Within HSE06//r²SCAN+rVV10, an isolated Na atom adsorbed on the basal plane of single-layer 1T-HfS₂ (remark: the same calculation in r2SCAN+rVV10 missed its lab check on barriers; the program warned about an electronic state; may depend on the cell and k-mesh) is found to have a hopping diffusion barrier in the easiest direction of 0.129 eV.

a SrTiO₃-based perovskite alloy with 4 Ca on the Sr sublattice and 4 Hf on the Ti sublattice per 8 formula units (stress-free P1 structure, one SQS configuration) was studied in r²SCAN+rVV10 (remark: not checked against measurements), where its share of O in the valence band edge equals 0.96, its share of Ti in the conduction band edge equals 0.85, its share of Hf in the conduction band edge equals 0.07 and its share of O in the conduction band edge equals 0.06.

Within r²SCAN+rVV10, an O vacancy near the interface of SiO2 on the polar faces of 4H-SiC (5.6 Å into the amorphous SiO2 from interface 2, the C face, (000-1), of 4H-SiC against SiO2, total charge 0, reaction: Si-Si + H2 → Si-H + H-Si) (remark: one path at one site in one model; not checked against measurements) is found to have an energy of the initial state relative to the neutral site alone and H2 in the gas of -0.07 eV, an energy of the transition state relative to the neutral site alone and H2 in the gas of 2.38 eV and an energy of the final state relative to the neutral site alone and H2 in the gas of -0.50 eV.

Within r²SCAN ΔSCF on r²SCAN+rVV10 geometries, a surface Co atom (bonded to 9 Co, and to O of the adsorbate; 0.1 Å above the adsorbate-free surface's top heavy atom) beside the adsorbed product of the step OMe* → H2C=O* + H* (earlier: OMe is adsorbed alone) on clean (0001) surface of cobalt (at a coverage of 1.19/nm²) (remark: its calibration, in a metal, may not carry over; the product may have lower forms; about the mean of a spin-split line) is found to have a core-level Co 2p3/2 binding energy (from the Fermi level, calibrated to one measured line) of 778.40 eV.

Within optB88-vdW//rev-vdW-DF2, the reaction (Cp)* → cyclo[CCHCHCHCH]* + H* on Si-terminated NiSi2(111) precovered with 7.8 O per nm² (surface cell area 1.15 nm²) (remark: the same calculation in rev-vdW-DF2 missed its lab check on clean surfaces' barriers; the surface itself rearranges; the layer rearranges into a lower form than its reference; the layer has a lower arrangement that the search missed; counts from the reactant's rearranged layer; the search may have missed a lower arrangement of the layer; may include a further rebuilding of the surface) is found to have an activation barrier from the adsorbed reactant of 1.52 eV.

N substituting for O at the 180° domain wall on (010) in ferroelectric orthorhombic (Pca2_1) ZrO₂ (3-coordinate O site, defect at (0.25, 0.75, 0.25) of the nonpolar prototype cell, charge state -1, one per 54 Å² of a wall that preserves the tetragonal pattern and polar-layer registry and moves with each O staying in its cation tetrahedron) was studied in r²SCAN+rVV10 (remark: not checked against measurements; the wall slides freely from some places; uncorrected for its images' field, which can attract the wall), where its highest overall climb for the wall to pass the defect (easier direction) equals 0.457 eV and its highest overall climb for the wall to pass the defect (harder direction) equals 0.468 eV.

TaSi2 [P6222] was studied in RPBE on rescaled r²SCAN geometries (remark: not checked against measurements), where its bulk ballistic conductance per area at 300 K (along [11-2-3]) equals 0.372 ×10¹⁵ S/m².

Within r²SCAN+rVV10, Y-doped wurtzite ZnO with Y on 4.17% of cation sites and charge-compensating vacancies on 2.08% of cation sites (σ = 0, single SQS configuration, Zn₄₅Y₂O₄₈) is found to have a mean Born effective charge of Zn (perpendicular to c) of 2.08 e, a mean Born effective charge of Zn (along c) of 2.12 e, a mean Born effective charge of Y (perpendicular to c) of 3.59 e, a mean Born effective charge of Y (along c) of 3.76 e, a mean Born effective charge of O (perpendicular to c) of -2.10 e and a mean Born effective charge of O (along c) of -2.15 e.

Within harmonic transition-state theory on r²SCAN+rVV10//rev-vdW-DF2, decomposition of adsorbed Ru(CH₂CHCHCH₂)(CO)₃ to adsorbed Ru(CO)₃ and adsorbed CH₂CHCHCH₂ on the Ru(0001) surface (remark: the same calculation in rev-vdW-DF2 missed its lab check on barriers; a ligand is bound by another atom than usual) is found to have a log10 of the forward rate constant in s⁻¹ (200 °C) of 9.3, a log10 of the forward rate constant in s⁻¹ (300 °C) of 10.0, a log10 of the forward rate constant in s⁻¹ (400 °C) of 10.5 and a log10 of the backward rate constant in s⁻¹ (300 °C, per site at unit coverages) of 8.1.

Within DFT-PBEsol, the solute Co on the (111) surface of Ir [Fm-3m] (unreconstructed, with the B step (close-packed, with a triangular microfacet), on the vicinal (332) surface with terraces 12.5 Å wide, one Co per 8.1 Å of step, with Co in place of a top-layer Ir atom in the terrace's middle) is found to have a magnetic moment of Co of 1.5 μB.

gaseous RuCl3Br (name: bromotrichlororuthenium) was studied in binary-encounter-Bethe (BEB) theory on G0W0 levels//ωB97X-D3(BJ) (remark: not checked against measurements; a ground state's spin is unsure), where its peak total electron-impact ionization cross section equals 19.6 Å² and its electron energy at the peak of the ionization cross section equals 70 eV.

A germanium–boron defect pair (Ge_Al–B_Al) in AlN (charge +1, atom: B with 4 N at 1.64 to 1.78 Å, part of the defect) was studied in PBEsol ΔSCF on r²SCAN geometries (remark: such values missed their lab check, which had only other elements), where its core-level B 1s binding-energy shift (relative to B on Al's site at charge 0) equals 0.57 eV.

Within r²SCAN+rVV10//rev-vdW-DF2, the reaction Ti(CH3)(NH3)Cp2* → Ti(CH3)Cp2* + NH3* on N/Ti-terminated TiN(100) (remark: this method puts whole depositions too far uphill) is found to have a reaction energy (each species adsorbed separately) of -0.95 eV.

Within LAK on r²SCAN geometries, an O atom (bonded to 1 In and 2 Ga; 3.55 Å from the defect) at an O vacancy with one H 2.6 Å away (charge -1; as H on metal; the missing O was bonded to 1 In and 2 Ga; the metals nearest to the vacant site are Ga at 1.4 Å, In at 1.9 Å, Ga at 2.1 Å, Zn at 3.1 Å and Ga at 3.4 Å) in amorphous indium gallium zinc oxide with an atomic ratio of In:Ga:Zn = 1:4:1 (remark: such values missed their lab check; a learned potential made the glass; metals trap two of the electrons, and in HSE06 such forms are almost never as stable as charge +1) is found to have a quadrupole coupling C_Q of ¹⁷O of 5.08 MHz.

One Ne atom in vitreous ZnSnO₃ (at one cell's bottleneck, in a ring of 2 Sn, 4 Zn and 6 O atoms, centred 1.44 Å from the nearest atom of the undisturbed glass, closest contact Ne to O 2.18 Å) was studied in rev-vdW-DF2 on r²SCAN+rVV10 geometries (remark: not checked against measurements; a learned potential made the glass; bonds of the glass change; the energy may include a settling of the glass), where its barrier to diffusion (highest point of the easiest path through the glass, relative to the lowest site) equals 2.32 eV.

Within r²SCAN+rVV10 on rescaled PBEsol geometries, the crystal surface cut parallel to the (3 3 -1) plane of cubic Rh [Fm-3m] (off-cut from (110), not reconstructed) (remark: not checked against measurements; run without spin, though a magnetic state lies lower) is found to have a surface energy of 2.9 J/m2.

the second intermediate on the aqueous F⁻ pathway for breaking the Zr-O bond of the Zr(OH)F₂-OZr(OH)₃ cluster representing ZrO₂ (3 further explicit waters, etchant at 1 mol/L, a path on which the metal first binds the new group; at this point: with the bond whole and a new group other than water on the metal) was studied in B3LYP-D4/C-PCM, where its Zr-O distance (bond to the leaving group) equals 2.186 Å.

Within LAK on r²SCAN geometries, a Ga atom (bonded to 5 O; 2.48 Å from the defect) at interstitial H (charge +1; as a hydroxyl; nearest metals Ga at 2.5 Å, Ga at 2.5 Å, Ga at 2.8 Å, Ga at 2.9 Å and Ga at 3.2 Å) in amorphous-phase Ga₂O₃ (remark: such values missed their lab check; a learned potential made the glass; includes a lasting rearrangement of the glass) is found to have a quadrupole coupling C_Q of ⁷¹Ga of -9.6 MHz.

Within HSE06-D3(BJ)//r²SCAN+rVV10 with a ωB97M-V cluster correction, the etch step (*O)SiF3 + CH3F(g) → *OCH3 + SiF4(g) (CH3F breaking the last Si-O back bond; once the site has reacted with 1 HF) on fluorine-terminated (0001) surface of α-quartz SiO₂ (9.7 F atoms per nm²) (1.44 nm² surface cell) (remark: r2SCAN+rVV10 missed its lab check on barriers; a barrierless path may exist; a higher saddle may lie on the way; other bonds change too; the saddle covers only a later part of the step) is found to have an activation barrier (from the adsorbed state) of 3.24 eV, a transition-state energy (relative to the separated reactants) of 3.03 eV and an overall barrier (largest rise from any state to a later one, desorption included) of 3.24 eV.

the protonolysis reaction GeH₄(g) + CH₃C(O)OH(g) → GeH₃OC(CH₃)(O)(g) + H₂(g) was studied in ωB97X-D3(BJ), where its Ge-H distance (reacting bond in the first reactant) equals 1.53 Å, its Ge-H Mayer bond order (reacting bond in the first reactant) equals 0.96, its Hirshfeld charge on the Ge in the first reactant equals 0.24 e, its H-O distance (reacting bond in the second reactant) equals 0.97 Å and its H-O Mayer bond order (reacting bond in the second reactant) equals 0.95.

F on O's site next to N on O's site in HfSiO4 [I41/amd] (charge +1, spin 1/2, about Cs symmetry, nucleus: N with 1 Si at 1.74 Å and 2 Hf at 2.19 to 2.28 Å, part of the defect and with the most spin) was studied in r²SCAN on HSE06 geometries (remark: in a test radical the isotropic part was over 25% off the all-electron value), where its isotropic ¹⁴N hyperfine coupling a equals 48.3 MHz and its axial ¹⁴N hyperfine coupling b (A∥ = a + 2b) equals 38.9 MHz.

Within PBEsol on HSE06 geometries, P on Si's site next to P on Si's site in Si2N2O [Cmc21] (charge +1, spin 1/2, about C1 symmetry, nucleus: P with 1 O at 1.50 Å and 3 N at 1.66 Å, part of the defect, 3.44 Å from the atom with the most spin) (remark: this charge is never the stable one; the isotropic part lacks core polarization; in a test radical the isotropic part was over 25% off the all-electron value) is found to have an isotropic ³¹P hyperfine coupling a of 60.5 MHz and an axial ³¹P hyperfine coupling b (A∥ = a + 2b) of 10.1 MHz.

polar o-ZrO₂ co-doped on the cation sublattice with Ge (6.25%) and Sn (6.25%) (σ = 0, single SQS configuration, Zr₂₈Ge₂Sn₂O₆₄) was studied in DFT-HSE06 (remark: not checked against measurements; the polar phase is strongly distorted; uncertain, as one strain is very soft), where its Hill bulk modulus equals 105 GPa and its Hill shear modulus equals 46 GPa.

Interstitial Li in YAG (Y3Al5O12) [Ia-3d] was studied in DFT-HSE06 (remark: a lower state may be missing; this method missed its lab check on levels), where its zero phonon line (hole capture at charge 0) equals 6.04 eV, its relaxation energy (hole capture at charge 0) equals 1.00 eV, its mean phonon energy (hole capture at charge 0) equals 63 meV, its lower bound on the Huang Rhys factor (hole capture at charge 0) equals 15.8, its classical barrier to nonradiative capture (hole capture at charge 0) equals 6.38 eV and its emission peak if radiative (hole capture at charge 0) equals 5.04 eV.